NaLaTi2O6 (space group Amm2), -2.4% biaxial strain in the (010) plane by DFT-PBEsol (remark: doubtful) → hole effective mass (harmonic mean over directions) 1.237 mₑ